Simulation summary

Within r2SCAN+rVV10, the reaction Zn-O + HCl → Zn-Cl + H-O of one molecule with one Zn-O bond in InGaZnO4 (amorphous) (at one 1.95 Å bond picked as typical, with the attacked Zn bonded to 4 O, and the leaving O to 2 Zn and 2 In at angles of 93°, 93° and 127° to the bond, in the product) (remark: a learned potential made the glass; other bonds change too; the molecule falls apart with no barrier; the attacked bond doesn't fully break) is found to have an internuclear distance r between the attacked zinc and the leaving oxygen of 2.02 Å, a distance of the molecule's chlorine atom from the attacked zinc atom of 2.67 Å, a d(Cl_molecule–H_transferred) of 2.66 Å and an internuclear distance r from the migrating H to the leaving-group O of 0.98 Å.